Simulation summary

Formula & Case & Theory & d_H-N (new bond, product state) [angstrom] \\
\hline
bare TiN(100) & reaction Ru(EtCp)2 → C14H17Ru* + H* (by C-H scission, with the H going to the surface's N; Ru(EtCp)2 = bis(ethylcyclopentadienyl)ruthenium), 1.16 nm² cell & r2SCAN+rVV10 & 1.04 \\